Calculations on the reaction MoO2Br2(g) + 3 CH3OH(g) → Mo(s) + 3 HCHO(g) + 2 HBr(g) + 2 H2O(g) with optB88-vdW//rev-vdW-DF2 (remark: this method missed its lab check, putting depositions too far uphill) yield an electronic energy of reaction of 4.31 eV, a Gibbs reaction energy at 200 °C, all gases at 1 bar each of 1.93 eV, a Gibbs reaction energy at 300 °C, all gases at 1 bar each of 1.53 eV and a Gibbs reaction energy at 400 °C, all gases at 1 bar each of 1.13 eV.
With RPBE//rev-vdW-DF2, we obtain for the reaction Co(Me-amd)2(g) + 2 SiH3N(CH3)2(g) → CoSi2(s) + HMe-amd(g) + CH3NCNCH3(g) + 2 HN(CH3)2(g) + 1/2 C2H4(g) + 2 H2(g) (HMe-amd: N,N'-dimethylacetamidine, Me-amd: N,N'-dimethylacetamidinate) (remark: this method missed its lab check, putting depositions too far uphill) an electronic energy of reaction of -1.13 eV, a Gibbs reaction energy at 200 °C, all gases at 1 bar each of -3.17 eV, a Gibbs reaction energy at 300 °C, all gases at 1 bar each of -3.59 eV and a Gibbs reaction energy at 400 °C, all gases at 1 bar each of -4.00 eV.
With RPBE//rev-vdW-DF2, we obtain for the reaction Ru(C2H5)Cp(CO)2(g) + CH3OH(g) → Ru(s) + 7/2 C2H4(g) + 3 CO(g) (remark: this method missed its lab check, putting depositions too far uphill) an electronic energy of reaction of 3.25 eV, a Gibbs reaction energy at 200 °C, all gases at 1 bar each of -0.45 eV, a Gibbs reaction energy at 300 °C, all gases at 1 bar each of -1.14 eV and a Gibbs reaction energy at 400 °C, all gases at 1 bar each of -1.82 eV.
Calculations on the reaction 2 NiCp2(g) + SiHCl3(g) + 3 H2(g) → Ni2Si(s) + 4 CpH(g) + 3 HCl(g) with optB88-vdW//rev-vdW-DF2 (remark: this method missed its lab check, putting depositions too far uphill) yield an electronic energy of reaction of -0.93 eV, a Gibbs reaction energy at 200 °C, all gases at 1 bar each of -1.58 eV, a Gibbs reaction energy at 300 °C, all gases at 1 bar each of -1.77 eV and a Gibbs reaction energy at 400 °C, all gases at 1 bar each of -1.94 eV.
Calculations on the reaction 2 TiAl(s) + H2(g) → TiAl2(s) + TiH2(s) with r2SCAN+rVV10//rev-vdW-DF2 (remark: not checked against measurements) yield an electronic energy of reaction of -1.34 eV, a Gibbs reaction energy at 200 °C, all gases at 1 bar each of -0.57 eV, a Gibbs reaction energy at 300 °C, all gases at 1 bar each of -0.42 eV and a Gibbs reaction energy at 400 °C, all gases at 1 bar each of -0.27 eV.
With rev-vdW-DF2, we obtain for the reaction MoO2Br2(g) + 5 SiH2I2(g) → MoSi2(s) + SiBr2(g) + 2 SiO(g) + 5 H2(g) + 5 I2(g) (remark: this method missed its lab check, putting depositions too far uphill) an electronic energy of reaction of 7.98 eV, a Gibbs reaction energy at 200 °C, all gases at 1 bar each of 3.84 eV, a Gibbs reaction energy at 300 °C, all gases at 1 bar each of 3.05 eV and a Gibbs reaction energy at 400 °C, all gases at 1 bar each of 2.26 eV.
With r2SCAN+rVV10//rev-vdW-DF2, we obtain for the reaction 7/12 TaSi2(s) + SiH3N(CH3)2(g) → 1/4 Si3N4(s) + 17/12 SiC(s) + 7/12 TaC(s) + 9/2 H2(g) (remark: not checked against measurements) an electronic energy of reaction of -1.95 eV, a Gibbs reaction energy at 200 °C, all gases at 1 bar each of -4.24 eV, a Gibbs reaction energy at 300 °C, all gases at 1 bar each of -4.56 eV and a Gibbs reaction energy at 400 °C, all gases at 1 bar each of -4.90 eV.
Calculations on the reaction Ni(acac)2(g) + 2 SiH3N(CH3)2(g) → NiSi2(s) + 2 CH3C(O)CHCCH2(g) + 2 CH3NCH2(g) + 3 H2(g) + 2 H2O(g) (acac: acetylacetonate) with RPBE//rev-vdW-DF2 (remark: this method missed its lab check, putting depositions too far uphill) yield an electronic energy of reaction of 4.08 eV, a Gibbs reaction energy at 200 °C, all gases at 1 bar each of -0.74 eV, a Gibbs reaction energy at 300 °C, all gases at 1 bar each of -1.63 eV and a Gibbs reaction energy at 400 °C, all gases at 1 bar each of -2.52 eV.
Calculations on the reaction 3 MoI4(g) + 7 SiHCl3(g) + H2(g) → Mo3Si(s) + 6 SiCl2I2(g) + 9 HCl(g) with r2SCAN+rVV10//rev-vdW-DF2 (remark: this method missed its lab check, putting depositions too far uphill) yield an electronic energy of reaction of 2.35 eV, a Gibbs reaction energy at 200 °C, all gases at 1 bar each of 0.06 eV, a Gibbs reaction energy at 300 °C, all gases at 1 bar each of -0.40 eV and a Gibbs reaction energy at 400 °C, all gases at 1 bar each of -0.85 eV.
With RPBE//rev-vdW-DF2, we obtain for the reaction 1/2 [Ta(CH3O)5]2(g) + 14 AlH(CH3)2(g) → Al3Ta(s) + 5 Al(CH3O)(CH3)2(g) + 6 Al(CH3)3(g) + 7 H2(g) (remark: this method missed its lab check, putting depositions too far uphill) an electronic energy of reaction of -7.33 eV, a Gibbs reaction energy at 200 °C, all gases at 1 bar each of -8.25 eV, a Gibbs reaction energy at 300 °C, all gases at 1 bar each of -8.50 eV and a Gibbs reaction energy at 400 °C, all gases at 1 bar each of -8.75 eV.
With optB88-vdW//rev-vdW-DF2, we obtain for the reaction of gaseous IrF6 with 3/2 Al(CH3)3(g) to give solid IrAl, 1/2 AlF3(g) and 9/2 CH3F(g) (remark: this method missed its lab check, putting depositions too far uphill) an electronic energy of reaction of -7.43 eV, a Gibbs reaction energy at 200 °C, all gases at 1 bar each of -8.57 eV, a Gibbs reaction energy at 300 °C, all gases at 1 bar each of -8.83 eV and a Gibbs reaction energy at 400 °C, all gases at 1 bar each of -9.07 eV.
With r2SCAN+rVV10//rev-vdW-DF2, we obtain for the reaction 7/6 [Al(N(CH3)2)3]2(g) + TiCl4(g) → TiAl(s) + 4/3 AlCl3(g) + 7/2 HN(CH3)2(g) + 7/2 CH3NCH2(g) (remark: this method missed its lab check, putting depositions too far uphill) an electronic energy of reaction of 8.69 eV, a Gibbs reaction energy at 200 °C, all gases at 1 bar each of 3.25 eV, a Gibbs reaction energy at 300 °C, all gases at 1 bar each of 2.20 eV and a Gibbs reaction energy at 400 °C, all gases at 1 bar each of 1.17 eV.
Calculations on the reaction 2 NiAl(s) + AlH(CH3)2(g) → Ni2Al3(s) + 1/4 C(s) + 7/4 CH4(g) with rev-vdW-DF2 (remark: this method missed its lab check, putting depositions too far uphill) yield an electronic energy of reaction of -2.04 eV, a Gibbs reaction energy at 200 °C, all gases at 1 bar each of -1.97 eV, a Gibbs reaction energy at 300 °C, all gases at 1 bar each of -1.98 eV and a Gibbs reaction energy at 400 °C, all gases at 1 bar each of -1.99 eV.
Calculations on the reaction 1/2 [RhCl(CO)2]2(g) + 1/2 chd(g) → Rh(s) + 1/2 C6H6(g) + 2 CO(g) + HCl(g) (chd: 1,3-cyclohexadiene) with RPBE//rev-vdW-DF2 (remark: this method missed its lab check, putting depositions too far uphill) yield an electronic energy of reaction of 1.53 eV, a Gibbs reaction energy at 200 °C, all gases at 1 bar each of -0.30 eV, a Gibbs reaction energy at 300 °C, all gases at 1 bar each of -0.64 eV and a Gibbs reaction energy at 400 °C, all gases at 1 bar each of -0.97 eV.
Calculations on the reaction Sc(acac)3(g) + 6 Al(CH3CH(CH2)CH3)3(g) → Al3Sc(s) + 3 Al(CH3CH(CH2)CH3)2(acac)(g) + 6 CH3CH(CH3)CH3(g) + 6 CH3C(CH2)CH3(g) (acac: acetylacetonate) with RPBE//rev-vdW-DF2 (remark: this method missed its lab check, putting depositions too far uphill) yield an electronic energy of reaction of -3.68 eV, a Gibbs reaction energy at 200 °C, all gases at 1 bar each of -9.43 eV, a Gibbs reaction energy at 300 °C, all gases at 1 bar each of -10.57 eV and a Gibbs reaction energy at 400 °C, all gases at 1 bar each of -11.68 eV.
With rev-vdW-DF2, we obtain for the reaction Ir(acac)3(g) + 9/2 CH3CH2OH(g) → Ir(s) + 21/2 CH3CHO(g) + 3/2 C2H4(g) (acac: acetylacetonate) (remark: this method missed its lab check, putting depositions too far uphill) an electronic energy of reaction of 5.51 eV, a Gibbs reaction energy at 200 °C, all gases at 1 bar each of -1.09 eV, a Gibbs reaction energy at 300 °C, all gases at 1 bar each of -2.27 eV and a Gibbs reaction energy at 400 °C, all gases at 1 bar each of -3.43 eV.
Calculations on the reaction 3 Rh(CH2CHCH2)(CO)2(g) + 2 Si2H6(g) → Rh3Si4(s) + 3 CH3CHCH2(g) + 6 CO(g) + 9/2 H2(g) with optB88-vdW//rev-vdW-DF2 (remark: this method missed its lab check, putting depositions too far uphill) yield an electronic energy of reaction of -3.42 eV, a Gibbs reaction energy at 200 °C, all gases at 1 bar each of -8.58 eV, a Gibbs reaction energy at 300 °C, all gases at 1 bar each of -9.59 eV and a Gibbs reaction energy at 400 °C, all gases at 1 bar each of -10.60 eV.
Calculations on the reaction Rh(MeCp)(chd)(g) → Rh(s) + 33/4 C(s) + 15/4 CH4(g) (chd: 1,3-cyclohexadiene) with optB88-vdW//rev-vdW-DF2 (remark: this method missed its lab check, putting depositions too far uphill) yield an electronic energy of reaction of -5.15 eV, a Gibbs reaction energy at 200 °C, all gases at 1 bar each of -6.90 eV, a Gibbs reaction energy at 300 °C, all gases at 1 bar each of -7.22 eV and a Gibbs reaction energy at 400 °C, all gases at 1 bar each of -7.53 eV.
Calculations on the reaction WCl6(g) + 7/2 SiH3N(CH3)2(g) → WSi2(s) + 3/2 SiCl4(g) + 7/2 HN(CH3)2(g) + 7/2 H2(g) with optB88-vdW//rev-vdW-DF2 (remark: this method missed its lab check, putting depositions too far uphill) yield an electronic energy of reaction of -3.08 eV, a Gibbs reaction energy at 200 °C, all gases at 1 bar each of -5.08 eV, a Gibbs reaction energy at 300 °C, all gases at 1 bar each of -5.52 eV and a Gibbs reaction energy at 400 °C, all gases at 1 bar each of -5.94 eV.
Calculations on the formation of solid tantalum from TaCl5(g) and 5 AlI3(g) with release of 5 AlClI2(g) and 5/2 I2(g) with RPBE//rev-vdW-DF2 (remark: this method missed its lab check, putting depositions too far uphill) yield an electronic energy of reaction of 3.62 eV, a Gibbs reaction energy at 200 °C, all gases at 1 bar each of 2.46 eV, a Gibbs reaction energy at 300 °C, all gases at 1 bar each of 2.24 eV and a Gibbs reaction energy at 400 °C, all gases at 1 bar each of 2.01 eV.
Calculations on the conversion of RhH(PF3)4(g) + AlH(CH3)2(g) into RhAl(s) + 4 PF3(g) + 2 CH4(g) with optB88-vdW//rev-vdW-DF2 (remark: this method missed its lab check, putting depositions too far uphill) yield an electronic energy of reaction of -1.92 eV, a Gibbs reaction energy at 200 °C, all gases at 1 bar each of -4.51 eV, a Gibbs reaction energy at 300 °C, all gases at 1 bar each of -5.03 eV and a Gibbs reaction energy at 400 °C, all gases at 1 bar each of -5.53 eV.
With RPBE//rev-vdW-DF2, we obtain for the reaction Cu(acac)2(g) + 2 [AlCl3]2(g) + 4 H2(g) → CuAl2(s) + 2 Al(acac)Cl2(g) + 8 HCl(g) (acac: acetylacetonate) (remark: this method missed its lab check, putting depositions too far uphill) an electronic energy of reaction of 3.99 eV, a Gibbs reaction energy at 200 °C, all gases at 1 bar each of 1.86 eV, a Gibbs reaction energy at 300 °C, all gases at 1 bar each of 1.42 eV and a Gibbs reaction energy at 400 °C, all gases at 1 bar each of 0.98 eV.
With r2SCAN+rVV10//rev-vdW-DF2, we obtain for the reaction NbI5(g) + 9/2 SiH3CH3(g) → NbSi2(s) + 5/2 SiI2(g) + 27/4 H2(g) + 9/2 CH3(g) (remark: this method missed its lab check, putting depositions too far uphill) an electronic energy of reaction of 11.33 eV, a Gibbs reaction energy at 200 °C, all gases at 1 bar each of 5.32 eV, a Gibbs reaction energy at 300 °C, all gases at 1 bar each of 4.25 eV and a Gibbs reaction energy at 400 °C, all gases at 1 bar each of 3.16 eV.
Calculations on the reaction CoCp(CO)2(g) + 2 Al(CH3)2Cl(g) + 3 H2(g) → CoAl(s) + Al(CH3)Cl2(g) + CH3CHCH2(g) + C2H4(g) + 2 CO(g) + 2 CH3(g) + CH4(g) with r2SCAN+rVV10//rev-vdW-DF2 (remark: this method missed its lab check, putting depositions too far uphill) yield an electronic energy of reaction of 2.33 eV, a Gibbs reaction energy at 200 °C, all gases at 1 bar each of 1.02 eV, a Gibbs reaction energy at 300 °C, all gases at 1 bar each of 0.71 eV and a Gibbs reaction energy at 400 °C, all gases at 1 bar each of 0.41 eV.